First-principles data

A substitutional bismuth impurity at the tin site in Au4Sn3 (I-43d) (1 in 12) was studied in rev-vdW-DF2, where its density of electronic states g(E) within roughly 0.4 eV on either side of the Fermi level equals 0.367 states/eV per atom. Pd7Au (Fm-3m) was studied in LDA (VWN), where its density of electronic states g(E) within roughly 0.4 eV on either side of the Fermi level equals 1.617 states/eV per atom. A substitutional molybdenum impurity at the vanadium site (site 1 of 2) in HfTi5V2N4 (Pm) (16.7% Mo) was studied in r2SCAN+D3(BJ)-ATM+SOC, where its density of electronic states g(E) within roughly 0.4 eV on either side of the Fermi level equals 0.519 states/eV per atom. Within optB86b-vdW, the neutral silicon vacancy in Ti2SiAs3 (P-4m2) (24-atom cell) is found to have a density of electronic states g(E) within roughly 0.4 eV on either side of the Fermi level of 0.378 states/eV per atom. UAu2Al (Pnma) was studied in PBEsol (remark: not the ground state), where its density of electronic states g(E) within roughly 0.4 eV on either side of the Fermi level equals 1.830 states/eV per atom, its near-E_F spin polarization equals 72.22 % and its largest single-site spin moment (m_max) equals 2.042 μB. Within AM05, MgSn2 (P-62m) is found to have a density of electronic states g(E) within roughly 0.4 eV on either side of the Fermi level of 0.516 states/eV per atom. Se substituting for S (8-fold site) in CeS2 (P4/nmm) (1 in 16) was studied in MGGAC, where its density of electronic states g(E) within roughly 0.4 eV on either side of the Fermi level equals 0.448 states/eV per atom, its near-E_F spin polarization equals 59.70 % and its largest single-site spin moment (m_max) equals 0.836 μB. Within PBEsol, a substitutional boron impurity at the carbon site in Ta4ZnC2P (P-6m2) (1 in 8) is found to have a density of electronic states g(E) within roughly 0.4 eV on either side of the Fermi level of 0.294 states/eV per atom. MnRhCoZn (F-43m) was studied in r²SCAN, where its density of electronic states g(E) within roughly 0.4 eV on either side of the Fermi level equals 0.883 states/eV per atom, its near-E_F spin polarization equals -31.31 % and its largest single-site spin moment (m_max) equals 3.646 μB. Within vdW-DF, Au substituting for Zn (12-fold site) in Zr3Zn3N (Fd-3m) (1 in 12) is found to have a density of electronic states g(E) within roughly 0.4 eV on either side of the Fermi level of 0.666 states/eV per atom. Within r²SCAN, a neutral gallium antisite on the zinc site in Ca2ZnGa6 (C2/m) (36-atom cell) is found to have a density of electronic states g(E) within roughly 0.4 eV on either side of the Fermi level of 0.309 states/eV per atom. The neutral titanium self-interstitial in TiPt5P (P4/mmm) (28-atom cell) was studied in HISS, where its density of electronic states g(E) within roughly 0.4 eV on either side of the Fermi level equals 0.542 states/eV per atom.